Calculated properties

Calculations on YNiO3 (001) (Pnma) (t_film = 7.7 Å) with DFT-PBEsol yield an IP of 5.4 eV.